Simulation summary

Crystal	Symmetry	Case	Method	Remark	Result	experiment
ordered CdS0.5Se0.5	R-3m, #166	-	PET-MAD-S 1.6 (machine-learned potential)	-	cell volume per atom 22 A^3/atom	-
cubic perovskite cesium cadmium fluoride	-	-	DFT (PBE)	-	calculated band gap Eg 3.2 eV	-
Ti2InS4I	P4/mmm, #123	-	PBEsol+SOC	-	calculated band gap Eg 0.0 eV	-
ordered InSe0.5S0.5	P-6m2, #187	-	PBE0@PBE	-	calculated band gap Eg 1.8 eV	-
zinc blende niobium nitride	-	-	DFT (PBE)	-	crystallographic density Dx 6.615 g/cm³; average nearest-neighbor distance 2.058 Å; cell parameter a 4.753 Å; shortest interatomic distance involving Nb 2.058 Å	NbN (hexagonal): density = 8.43 g/cm³
ordered ReS0.5SeTe0.5	P3m1, #156	-	PBE+D3(BJ)	-	elastic constant C33 74.57 GPa; elastic constant C44 18.69 GPa; polycrystalline Poisson's ratio ν (Hill average) 0.274	-
γ-copper(I) bromide	F-43m, #216	+2% uniaxial strain parallel to [111]	DFT (PBEsol)	doubtful	uniaxial stress (tension positive) 1.238 GPa	-
ordered Hf0.5Zr0.5N	P-6m2, #187	-	SevenNet-l3i5 (machine-learned potential)	-	frequency of the lowest Γ-point optical mode (negative values denote imaginary frequencies) 147.7 cm^-1	-